{"formula": "CsKAg2F6", "sg": "I422", "xc": "WC", "remark": "doubtful: it includes the strain energy of another functional's geometry", "energy of mixing ΔE_mix (reference states: CsAgF3 and KAgF3, both in space group I4/mcm) [meV per atom]": 2.861}